Simulation summary

According to PBEsol on HSE06 geometries, a complex of C at the N position and O at the N position in h-boron nitride in P63/mmc (at the measured lattice, charge +1, spin 1/2, about Cs symmetry, nucleus: B with 1 N at 1.40 Å, 1 C at 1.49 Å and 1 O at 1.49 Å, 1.49 Å from the atom with the most spin) has a ¹¹B Fermi contact term A_iso of -15.7 MHz, an axial part b of the boron-11 hyperfine tensor (where A∥ = a + 2b) of -2.77 MHz, a ¹¹B nuclear quadrupole coupling eQV_zz/h of -3.72 MHz and a spin density integrated over the atom's Voronoi cell of 0.056 electrons.